DFT results

We ran HSE06 on r2SCAN geometries on a Ga atom (bonded to 4 O; 2.60 Å from the defect) at an O vacancy (charge 0; the missing O was bonded to 1 In, 1 Ga and 1 Zn; nearest metals Zn at 1.6 Å, Ga at 1.9 Å, In at 1.9 Å, Ga at 2.6 Å and Ga at 3.0 Å) in amorphous InGaZnO4 (remark: such values missed their lab check; a learned potential made the glass; the sign means little, as η is near 1) and found that its ⁷¹Ga QCC (C_Q) is -17.6 MHz. When a Ga atom (neighbours O at 1.88, 1.92 and 1.93 Å; nearest metal Ga at 3.06 Å; 1.87 Å from the defect) with the most spin in its sphere at an O vacancy (charge +1; the missing O was bonded to 3 Ga; nearest metals Ga at 1.9 Å, Ga at 2.4 Å, Ga at 3.0 Å, Ga at 3.2 Å and Ga at 3.7 Å) in am-Ga₂O₃ is calculated with LAK on r2SCAN geometries (remark: a learned potential made the glass; this form is never the stable one in HSE06), the s-projected atomic spin population (PAW sphere) is 0.202 electrons, the on-site p spin magnetisation within the PAW radius is 0.128 electrons and the d-projected spin population within the atomic PAW sphere is -0.003 electrons. We ran r2SCAN+rVV10 on the reaction thiophene → C4H3S* + H* (by C-H scission) on bare Ru(0001) (1.01 nm² cell) (remark: not checked against measurements) and found that its reaction energy to the adsorbed products, relative to the separated reactants is -2.74 eV. When Na_Pb at the 180° (100) domain wall in tetragonal PbTiO₃ (a and b locked to those of SrTiO₃, defect with q = -1 at (0, 0, 0) (non-polar parent cell, fractional), A_wall = 65 Å² per defect) is calculated with r2SCAN+rVV10, the shortest Na bond length at the most stable site at the domain wall is 2.61 Å, the q_Bader(Na) at the most stable domain-wall site is 0.90 e, the smallest Na bond length, lower-energy domain is 2.52 Å and the QB(Na), lower-energy domain is 0.90 e. When La(Hf) in hafnium zirconate (HfZrO₄) (space group Pc, no. 7) (polar orthorhombic phase, Hf and Zr in alternate (001) planes, charge +1, spin 1, about C1 symmetry, nucleus: O with 1 O at 2.08 Å, 2 Hf at 2.20 to 2.26 Å and 2 Zr at 2.21 to 2.32 Å, 6.37 Å from the atom with the most spin) is calculated with r2SCAN on HSE06 geometries (remark: a lower, rearranged state exists; the defect's images may have set the spin's place), the ¹⁷O CQ is -5.70 MHz and the N↑ − N↓ in the atom's Voronoi cell is 0.373 electrons. When the reaction [C4H9S]* + Ru(dmbd)(CO)3 → [C4H9S]Ru(dmbd)(CO)2* + CO (Ru(dmbd)(CO)3 = tricarbonyl(2,3-dimethylbutadiene)ruthenium) at a full inhibitor layer of butanethiol (bound by BuSH → C4H9S* + ½ H2; 5.6 per nm²), less one molecule per cell, on clean TiN(100) surface (lateral cell area: 1.78 nm²) is calculated with r2SCAN+rVV10 (remark: not checked against measurements; from a constrained structure, not a true saddle; its electronic state is in doubt; the reference layer relaxed to a lower form), the activation barrier from the adsorbed state is 2.72 eV. We ran r2SCAN+rVV10 on the reaction O-H* + SiMe3(OMe) → O-SiMe2(OMe)* + CH4 (first ligand exchange) on amorphous SiO₂ with 4.1 OH/nm² (1.45 nm² slab cell) (remark: one patch of a glass that a learned potential made; the reference surface relaxed to a lower form) and found that its transition-state interatomic distance of the H–C bond made in the reaction is 1.22 Å, its transition-state interatomic distance of the Si–O bond made in the reaction is 2.95 Å, its transition-state interatomic distance of the O–H bond broken in the reaction is 1.55 Å, its transition-state interatomic distance of the Si–C bond broken in the reaction is 2.09 Å and its lower bound on the TS imaginary frequency is 282 cm-1. We ran r2SCAN+rVV10 on BiScO₃ (perovskite) (unstressed R3c structure) (remark: not checked against measurements) and found that its mean bond distance around Bi is 2.366 Å, its minimum first-shell bond length R_min of Bi is 2.287 Å, its effective coordination number (ECoN) of Bi is 5.6, its largest bismuth shift from the ideal position is 0.75 Å, its mean bond distance around Sc is 2.103 Å and its minimum first-shell bond length R_min of Sc is 2.051 Å. When gaseous SiF2Cl2 (name: dichlorodifluorosilane) is calculated with ωB97X-D3(BJ), the Si partial atomic charge (Hirshfeld) is 0.50 e, the Hirshfeld net atomic charge on each fluorine is -0.18 e and the Hirshfeld net atomic charge on each chlorine is -0.07 e. When randomly placed H atoms on N sites in TaN (space group Fm-3m) (5.8 per 100 lattice sites, or 12% of the N sites) is calculated with PBEsol (remark: the perfect host distorts too), the typical nearest-neighbour H–H separation is 3.02 Å, the typical interatomic distance from hydrogen to the closest nitrogen atom is 3.04 Å, the typical interatomic distance from hydrogen to the closest tantalum atom is 2.04 Å, the typical nearest-neighbour N–N separation is 2.91 Å, the typical interatomic distance from nitrogen to the closest tantalum atom is 2.17 Å and the typical nearest-neighbour Ta–Ta separation is 2.88 Å. When the reaction AsH3(g) → AsH2* + H* (dissociative adsorption) at the two atoms of one dimer (bare Si and bare Si) on Cl/Si(001)-(2×1), Cl-covered everywhere but the reaction site (2.36 nm² slab cell) is calculated with HSE06-D3(BJ)//r2SCAN+rVV10 with a ωB97M-V cluster correction (remark: r2SCAN+rVV10 missed its lab check on barriers), the activation energy from the adsorbed state is 0.82 eV, the ΔE‡ measured from the infinitely separated reactants is -0.45 eV and the reverse activation energy is 2.29 eV. We ran HSE06 on r2SCAN+rVV10 geometries on a free-standing (0001) film of 4 cation layers cut from hexagonal (P-3m1) La2O3 (indices based on a 3.9 × 3.9 × 6.1 Å unit cell, bare surfaces) (remark: not checked against measurements; the k-mesh can miss a band edge) and found that its average ionization potential of the two surfaces is 6.38 eV, its electron affinity E_vac − EC (avg. of both sides) is 1.06 eV and its calculated Eg (counting any surface states) is 5.3 eV. We ran PBE0-D3(BJ)//ωB97X-D3(BJ) on the gas-phase dissociative electron attachment e⁻ + Pd(allyl)(OH) → Pd(allyl)⁻ (rearranged) + OH (remark: not checked against measurements) and found that its thermochemical reaction threshold ΔE(0 K) is 2.39 eV. When gaseous W(CF3)Cl5⁺ (doublet, cation of: pentachloro(trifluoromethyl)tungsten) is calculated with ωB97X-D3(BJ), the W partial atomic charge (Hirshfeld) is 0.59 e, the Hirshfeld (stockholder) charge of the trifluoromethyl moiety is 0.18 e, the least positive Hirshfeld partial charge among the chlorine atoms is 0.02 e, the most positive Cl net atomic charge by Hirshfeld partitioning is 0.13 e, the integrated spin density on the W atom (Hirshfeld partitioning) is 0.10 and the trifluoromethyl ligand spin population (Hirshfeld analysis) is 0.77. We ran r2SCAN+rVV10 with HSE06 band edges on H(S) in CdI2-type hafnium(IV) sulfide (at the chemical-potential limit giving the lowest formation energy, Δμ(H) = -0.71 eV, Δμ(S) = -1.85 eV (elemental references)) (remark: not checked against measurements) and found that its ΔEf(q = +1) with the Fermi energy at the VBM is 0.16 eV and its defect formation enthalpy with the Fermi energy at midgap is 1.08 eV. We ran PBEsol on LiNbO3 (space group R3c) (LiNbO3-type structure, in shear on (01-12) along [0-111], other stresses relaxed) (remark: not checked against measurements) and found that its engineering shear strain at peak shear stress is 15.8 %. When polar orthorhombic (Pca21) Hf0.5Zr0.5O2 with Sr on 3.12% of the cation sites and compensating vacancies on 1.56% of the O sites ((111) film at +1% biaxial strain, one quasi-random Zr16Hf15SrO63 cell) is calculated with r2SCAN+rVV10, the mean Bader charge on Sr atoms is 1.59 e, the mean Bader charge on Hf atoms is 2.73 e, the mean Bader charge on Zr atoms is 2.69 e and the mean Bader charge on O atoms is -1.36 e. When the reaction MoF6* → MoF5* + F* on Si-terminated tetragonal MoSi2(112) precovered with 9.7 F per nm² (1.24 nm² cell) is calculated with rev-vdW-DF2 (remark: the barrier may be too high, as the path starts above the reactants' lowest state; the surface itself rearranges; the layer rearranges into a higher form than its reference, and a lower one may exist; may include a further rebuilding of the surface), the breaking Mo-F bond distance at the TS is 2.74 Å, the absolute value of the transition-state imaginary frequency, frozen slab is 31 cm-1, the Bader charge on the adsorbate in the transition state (net) is -1.40 e and the ZPE(TS) − ZPE(reactant state) is -0.02 eV. We ran RPBE//rev-vdW-DF2 on BH₃* → BH₂* + H* on Mo(110) (remark: not checked against measurements) and found that its energy of reaction with all species adsorbed separately is -0.19 eV. We ran r2SCAN-D4//PBE0-D3(BJ) on the gas-phase reaction Pb(OEt)4 → Pb(OEt)3 + OEt (remark: not checked against measurements) and found that its BDE_298 is 148.0 kJ/mol. We ran PBEsol on Beᵢ in monoclinic hafnium dioxide (space group P2₁/c, no. 14) (most stable configuration on the diffusion path) (remark: a rival form or path lies close; not checked against measurements) and found that its min eig(Pij), elastic dipole tensor, q = +2, EF − E_VBM = 0 (positive for expansion) is -4.5 eV, its middle principal elastic dipole moment at charge +2, Fermi level at VBM (sign convention: positive expands the crystal) is 1.7 eV and its maximum principal elastic dipole, charge +2, EF − E_VBM = 0 (positive for expansion) is 13.1 eV. We ran LDA on rs-Al₀.₆₇Sc₀.₃₃N with 4.17 cation% Lu (zero external stress, random alloy modelled by one Al₃₀Sc₁₆Lu₂N₄₈ SQS) (remark: the same calculation in r2SCAN+rVV10 missed its lab check) and found that its relative energy with respect to the wurtzite phase is 17.1 meV per formula unit. When the band of the antisymmetric N-C stretch of CH3 bonded to N (mixed with the skeletal bend at Al bonded to N and three O; one mode per cell) at the reacting site after the step SiMe3(NMe2) → SiMe3* + NMe2* on adsorbate-free (0001) surface of the α polymorph of Al₂O₃ (lateral cell size 1.4 nm²) is calculated with rev-vdW-DF2 (remark: the product may have lower forms), the average length of the stretching bonds is 1.449 Å. When gas-phase negative ion formation via e⁻ + SiFBrI → SiFBr⁻ + I is calculated with PBE0-D3(BJ)//ωB97X-D3(BJ) (remark: not checked against measurements), the thermochemical reaction threshold ΔE(0 K) is 0.49 eV. We ran r2SCAN-D4//ωB97X-D3(BJ) on the electron-induced heterolytic cleavage CH₂ClI → CH₂I⁺ + Cl⁻ in the gas phase (remark: not checked against measurements) and found that its thermochemical reaction threshold ΔE(0 K) is 8.16 eV. We ran r2SCAN+rVV10 on the reaction AsH3(g) + CH3* → AsH2* + CH4(g) (exchange with a surface group; the molecule's H atom bonds to the surface group's C atom, and the rest of the molecule stays on the surface) at a surface In atom on mixed-dimer (2×4) reconstruction of otherwise bare InP(001) (adjacent P-H group, surface supercell of 2.77 nm²) (remark: not checked against measurements) and found that its E_ads before reaction (negative = bound) is -0.28 eV, its energy change on going from the separated reactants to the separated products is -1.09 eV, its reaction energy from separated reactants to adsorbed products, before desorption is -1.21 eV and its E_des (product) is 0.12 eV. We ran PBE0-D3(BJ) on the gas-phase reaction RhCp(C2H4)(CO) → RhCp(C2H4) + CO (remark: not checked against measurements) and found that its BDE_298 is 219.6 kJ/mol and its ΔS_rxn at 298 K and 1 bar is 153 J/(mol K). When the reaction GeH4(g) + Cl* → H* + GeH3Cl(g) (exchange with a surface group; the two bonds swap partners) at a surface Si atom on Cl-covered Si0.5Ge0.5(001)-2×1, strained to the lattice of Si (−2.0%) (2.36 nm² cell) is calculated with transition-state theory on ωB97M-V//r2SCAN+rVV10 (remark: not checked against measurements; one random arrangement of the alloy), the log10 of the reaction rate per free site in s⁻¹ from the gas at 1 Torr and 400 °C is -8.2, the log10 of the reaction rate per free site in s⁻¹ from the gas at 1 Torr and 600 °C is -5.6, the log10 of the reaction rate per free site in s⁻¹ from the gas at 1 Torr and 800 °C is -3.9 and the log10 of the reaction rate per free site in s⁻¹ from the gas at 1 Torr and 1000 °C is -2.7. We ran RPBE on ZrIr (space group Cmcm) (remark: not checked against measurements) and found that its total EPC strength λ is 0.201, its transport e-ph coupling strength in the a direction, λtr,a is 0.218, its electron–phonon transport coupling parameter λtr for current along b is 0.220, its λtr along the c axis is 0.194 and its ω_log is 11.6 meV. When the reaction Hf-O + HF → Hf-F + H-O of one molecule with one Hf-O bond in HfAl₂O₅ in non-crystalline form (one 2.01 Å bond, chosen for its low-lying saddle point, between the attacked Hf (bonded to 6 O) and the leaving O (bonded to 2 Al and 1 Hf, at 107° and 136° to the bond)) is calculated with r2SCAN+rVV10 (remark: a learned potential made the glass; other bonds change too; the molecule falls apart with no barrier; the attacked bond doesn't fully break), the zero-point contribution to the energy of reaction (referenced to the isolated molecule and pristine glass) is 0.12 eV. When a surface Ti atom (bonded to 8 Si, and to Cl of the adsorbate; 0.1 Å above the adsorbate-free surface's top heavy atom; one of 3 alike) beside intact adsorbed BCl3 on TiSi₂(001) (Strukturbericht C54, clean surface) (θ = 0.64 nm⁻²) is calculated with r2SCAN on r2SCAN+rVV10 geometries (remark: the thin slab distorts; the surface is metastable, as it has a lower form), the ground-state q_Bader(Ti) is 1.30 e and the Ti Bader charge (core-hole state, incl. hole charge) is 0.90 e. When a shorted capacitor of polar (Pca21) Hf0.5Zr0.5O2 (001) between VO2-ended SrVO3(001) electrodes (8 cation planes thick, ordered alloy, cubic perovskite SrVO3 strained to fit the film, abrupt single-domain model, polarization counted from cubic fluorite) is calculated with r2SCAN+rVV10 (remark: not checked against measurements; the electrode is strained by up to 6.8%; an electrode reconstructed; sensitive to spin), the mid-film electric displacement is 57.0 μC/cm².